Computed values

| Compound | Space group | System | Method | Remark | Result |
|---|---|---|---|---|---|
| triclinic magnesium pyroborate | - | O interstitial (O(i)) | r²SCAN with HSE06 band edges | - | zero-phonon line energy E_ZPL for capture of an electron by the defect with charge -1 4.08 eV; Franck–Condon relaxation energy on electron trapping by the -1 charge state 2.19 eV; average phonon energy for electron capture in charge state -1 85 meV; Huang–Rhys factor S (lower bound, electron capture, q = -1) 25.8; classical electron capture barrier ΔEb (initial charge -1) 0.40 eV; emission peak energy for radiative electron capture in charge state -1 1.88 eV |
| magnesium zinc selenide MgZn7Se8 | F-43m, #216 | La substitutional on Mg (La(Mg)) | r²SCAN with HSE06 band edges | - | ε(+1/0) − Ev 2.47 eV; Ec − ε(+1/0) 0.02 eV |
| copper zinc gallium selenide CuZnGaSe3 | Cm, #8 | Cr substitutional on Zn (Cr(Zn)) | r²SCAN with HSE06 band edges | - | N_unpaired (q = +1) 3; N_unpaired (q = 0) 4; N_unpaired (q = -1) 5 |
| α-aluminum oxide | - | Mg-Ga pair (Mg(Al)–Ga(Al)) | PBE0 | some electrons of Ga_Al–Mg_Al(-3) may be the host's own; some electrons of Ga_Al(-2) may be the host's own | binding energy of the complex (positive if bound) for Ga(Al)^{-2} + Mg(Al)^{-1} ⇌ (Ga(Al)–Mg(Al))^{-3} -0.73 eV |
| C5H10ErNO8 | P21 | (101) surface, ending in O (out of NO2) over 2 O (out of C2H5O2), half a plane of H, C, C2H5 (out of C2H5O2), NO (out of NO2) and 2 O | r²SCAN+rVV10 | - | displacement of surface oxygen atoms away from the middle of the slab -1.13 Å |
| magnesium zinc oxide Mg3ZnO4 | Pm-3m, #221 | F substitutional on O (F(O)), Wyckoff position 3d (0.5, 0, 0), growth conditions most favorable for the defect | r²SCAN with HSE06 band edges | - | formation energy ΔEf with the Fermi level at the center of the bandgap 0.46 eV |
| MgB2C2 | Cmce | N on C's site, site 8e at 0.25 0.43 0.25, in the growth that favours it most | r²SCAN with HSE06 band edges | - | formation energy ΔEf with the Fermi level at the center of the bandgap 0.06 eV |
| scandium tantalum carbide Sc5TaC4 | C2/m, #12 | (001) face, outermost layer half a layer of Sc, subsurface Sc and C | DFT-r2SCAN | - | γ_surf 1.65 J/m^2 |
| carbon | Fd-3m, #227 | N-Mg pair (N(C)–Mg(C)) | DFT-HSE06 | - | total magnetisation (charge state +1) 2 μB; total magnetisation (charge state 0) 1 μB; total magnetisation (charge state -1) 0 μB |
| α-magnesium pyrovanadate | P21/c, #14 | O vacancy defect (Va(O)), atomic position 4e: 0.25, 0.14, 0.68 | DD-RSH-CAM | further charges may be stable | ε(+2/+1) − Ev 2.77 eV; Ec − ε(+2/+1) 3.90 eV; ε(+1/0) − Ev 5.35 eV; Ec − ε(+1/0) 1.32 eV |
| NZP-type BaTi4P6O24 | - | (0001) face, outermost layer Ti, subsurface 3 O, from the bulk band edges | DFT-r2SCAN | - | electron affinity 1.72 eV |
| HZO | Pc, #7 | O-O pair (O(i)–O(i)), atomically ordered alloy | DFT-HSE06 | - | metastable ε(+3/+2) − Ev 0.48 eV; metastable Ec − ε(+3/+2) 5.10 eV; metastable ε(+2/+1) − Ev 1.26 eV; metastable Ec − ε(+2/+1) 4.32 eV; metastable ε(+1/0) − Ev 0.91 eV; metastable Ec − ε(+1/0) 4.67 eV |
| GeAsP | P21 | - | r²SCAN+rVV10 | - | E_exf per unit area 25.1 meV/Å²; exfoliation energy 109 meV per atom; single-layer ionization energy (IE) 5.76 eV; electron affinity (EA) of a single layer 3.77 eV |
| α-zinc orthovanadate | - | (010) face, outermost layer half a layer of ZnO2, subsurface VO2, from the bulk band edges | DFT-r2SCAN | - | ionization potential 7.74 eV |
| Sr2Ru0.267Rh0.733O4 | I4/mmm | random alloy | DFT-r2SCAN | - | formation energy from the elements -2.27 eV atom⁻¹ |
| pyrochlore La2Hf2O7 | Fd-3m | interstitial Hf | r²SCAN with HSE06 band edges | further charges may be stable | zero-phonon line (ZPL) for hole capture at q = +3 4.07 eV; relaxation energy for hole capture in charge state +3 0.80 eV; mean phonon energy ħω for hole capture at q = +3 63 meV; lower limit of the Huang-Rhys parameter for hole capture at q = +3 12.7; classical energy barrier for hole capture by multiphonon emission at charge +3 3.32 eV; free-to-bound emission peak (radiative hole capture, initial q = +3) 3.27 eV |